First-principles data

## underdense amorphous InGaZnO4 of density 4.75 g/cm³, O atom (bonded to 3 In; 2.98 Å from the defect) at an O vacancy holding one H (charge -1; as H on metal; the missing O was bonded to 3 In; nearest metals In at 2.0 Å, In at 2.6 Å, In at 2.9 Å, Zn at 3.1 Å and In at 3.6 Å)
r2SCAN meta-GGA results
remark: not checked against measurements; a learned potential made the glass; metals trap two of the electrons, and in HSE06 such forms are almost never as stable as charge +1; without the cell's charged background, about 0.2 eV higher per unit of positive charge; with the core hole its sign may differ
initial-state contribution to the O 1s binding energy shift from the average over O atoms in the defect-free film: 0.09 eV
O 1s binding energy shift in the initial-state approximation, relative to the same atom without the defect: 0.16 eV

## ZnSe (zinc selenide) in F-43m, (111) CTB, rotational twin, p-type, carrier concentration 2×10^20 cm^-3
LDA on r2SCAN geometries results
remark: not checked against measurements
fault energy per unit area: 11.1 mJ/m²

## monoclinic hafnia in P21/c, Os substituting for Hf, total spin moment of 3 μB in the +1 charge state and 2 μB in the 0 charge state
r2SCAN meta-GGA results
remark: such values missed their lab check
free-to-bound emission linewidth at 0 K (electron capture in charge state +1): 0.49 eV

## rupture of the boron–oxygen bond of B(OH)F–OSi(OH)3, a molecular model of borosilicate glass, through H3O⁺-mediated acid hydrolysis in water, 3 additional explicit H₂O, etchant at 1 mol L⁻¹, associative reaction path
ωB97M-V/C-PCM//B3LYP-D4 results
remark: this method missed its lab check; probably too high, as the hydronium must stay beside the bond
Gibbs free energy barrier at 25 °C (largest rise from the reactants or any preceding minimum): 65.3 kJ/mol
per-bond log10 TST rate (rate in s⁻¹) for 1 M etchant at T = 25 °C: 1.3

## antipolar orthorhombic (Pbca) Hf0.5Zr0.5O2 with La on 6.25% of the cation sites and compensating vacancies on 1.56% of the O sites, clamped to the polar phase's (001) plane at -2% biaxial strain, in its own lowest orientation, one quasi-random Hf15Zr15La2O63 cell
r2SCAN+rVV10 results
ECN(La): 6.5
mean bond length at La sites: 2.389 Å
ECN(Hf): 6.7
mean bond length at Hf sites: 2.134 Å
ECN(Zr): 6.6
mean bond length at Zr sites: 2.146 Å

## post-reaction complex for the gas-phase ligand metathesis Ga(CH3)3 + BCl3 → Ga(CH3)2Cl + BCl2CH3, in the singlet electronic state
ωB97X-D3(BJ) results
S_rel (298 K, 1 bar, separated reactants as zero): -173.0 J/(mol K)
Ga···Cl separation in the additional bonding contact between the reactants: 2.39 Å
bond order (Mayer) of the additional Ga···Cl bonding interaction between the reactants: 0.48
Hirshfeld charge of the first reactant fragment: 0.12 e

## tetragonal magnesium fluoride, Sb substituting for Mg
r2SCAN with HSE06 band edges results
maximum stable charge state, q_max: 3 e
lowest value of q among the stable charge states: -3 e

## H_i defect in amorphous Ga-Zn oxide, cation ratio Ga:Zn = 1:1, averaged across sites
HSE06 (relaxed in HSE06) results
remark: a learned potential made the glass; not checked against measurements; leaves out levels buried in the valence band, so may be too shallow; some of its traps are shallow in r2SCAN, and may ionise in a larger cell
filled Kohn-Sham defect level relative to the conduction band minimum (charge -1, as a hydroxyl beside two trapped electrons): -1.66 eV